DFT results

HI* → H* + I* on F-precovered Ru(0001) (11.8 F/nm²) (in-plane cell area 1.02 nm²) was studied in harmonic transition-state theory on optB88-vdW//rev-vdW-DF2 (remark: the same calculation in rev-vdW-DF2 missed its lab check on clean surfaces' barriers), where its log10 k_fwd (s⁻¹) at 200 °C equals 7.2, its log10 k_fwd (s⁻¹) at 300 °C equals 8.2, its log10 k_fwd (s⁻¹) at 400 °C equals 9.0 and its log₁₀(k_−1/s⁻¹), reverse step, per site with θ = 1 for each reacting adsorbate, T = 300 °C equals 2.5.
the reaction Ir(MeCp)(chd)* → Ir(cyclo[CH2CHCHCHCHCH])(MeCp)* + H* on Ir(211) precovered with 7.7 O per nm² (1.82 nm² cell, chd: 1,3-cyclohexadiene) was studied in harmonic transition-state theory on r2SCAN+rVV10//rev-vdW-DF2 (remark: the same calculation in rev-vdW-DF2 missed its lab check on clean surfaces' barriers; an adsorbate's ring lies on the surface, and has nearly left its metal; an adsorbed state may be short-lived; the barrier may be far too high, as the path may not begin at the reactant's lowest pose; may be too fast, as any rise to the separated fragments isn't counted), where its log10 k_fwd (s⁻¹) at 200 °C equals 5.3, its log10 k_fwd (s⁻¹) at 300 °C equals 6.4 and its log10 k_fwd (s⁻¹) at 400 °C equals 7.2.
the reaction Rh(MeCp)(chd)* → Rh(chd)* + (MeCp)* on Rh(211) precovered with 7.9 NH per nm² (1.78 nm² cell, chd: 1,3-cyclohexadiene) was studied in harmonic transition-state theory on optB88-vdW//rev-vdW-DF2 (remark: the same calculation in rev-vdW-DF2 missed its lab check on clean surfaces' barriers; getting through the layer probably has a higher barrier; may be too fast, as any rise to the separated fragments isn't counted), where its log10 k_fwd (s⁻¹) at 200 °C equals 2.3, its log10 k_fwd (s⁻¹) at 300 °C equals 3.8, its log10 k_fwd (s⁻¹) at 400 °C equals 4.9 and its common logarithm of the reaction probability per surface collision from the gas phase at 300 °C, layer blocking not included equals -3.5.
Within harmonic transition-state theory on r2SCAN+rVV10//rev-vdW-DF2, the elementary step CH3OH* → CH3* + OH* over Mo(110) in the presence of 3.6 preadsorbed PF3 species per nm² (in-plane cell area 1.12 nm²) (remark: the same calculation in rev-vdW-DF2 missed its lab check on clean surfaces' barriers) is found to have a log10 k_fwd (s⁻¹) at 200 °C of 2.9, a log10 k_fwd (s⁻¹) at 300 °C of 4.8, a log10 k_fwd (s⁻¹) at 400 °C of 6.2 and a log₁₀(k_−1/s⁻¹), reverse step, per site with θ = 1 for each reacting adsorbate, T = 300 °C of -13.1.